DFT results

HSE06 on r2SCAN geometries predicts that β-Ga2O3 (space group C2/m) doped with 9.5×10²⁰ cm⁻³ F substituting for 1.67% of the O (periodic neutral impurity centers of Cs symmetry, first shell of 3 Ga with 1 in tetrahedral coordination, pristine r2SCAN lattice vectors, non-SOC calculation) (remark: not checked against measurements; another form is close in energy, and other methods may prefer it) has a Fermi level position with respect to the conduction band edge (EF − Ec) of 1.062 eV.

r2SCAN predicts that 4H-SiC (space group P6₃mc) in which Sb replaces 6.25% of the Si atoms (3.0×10²¹ cm⁻³) (periodic supercell, dopant charge state q = 0, k site next to 4 C, undoped r2SCAN cell parameters, site point group 3m, SOC not included) (remark: not checked against measurements; another form is close in energy, and other methods may prefer it; the Fermi level is uncertain) has a Fermi level position with respect to the conduction band edge (EF − Ec) of 0.525 eV.

HSE06 on r2SCAN geometries gives InP (F-43m) at a substitutional Ge doping level of 7.3×10²⁰ cm⁻³ (In-site dopant fraction x = 3.7%) (neutral dopants in a periodic supercell, lattice constants fixed at the undoped r2SCAN+rVV10 values, without SOC) (remark: not checked against measurements) a rigid-band Fermi level above the CBM of the pristine host at the same electron density of 1.006 eV and a DOS at the Fermi level in the rigid-band approximation (undoped host, same electron density) of 4.7e+21 per eV per cm³.

HSE06 on r2SCAN geometries gives a 3C-SiC crystal (F-43m) with 1.8×10²¹ antimony atoms per cubic centimeter incorporated on 3.7% of its silicon sites (periodically doped with neutral impurities, r2SCAN cell parameters from before doping, excluding SOC) (remark: not checked against measurements) a rigid-band Fermi level above the CBM of the pristine host at the same electron density of 0.728 eV and a DOS at the Fermi level in the rigid-band approximation (undoped host, same electron density) of 4.2e+21 per eV per cm³.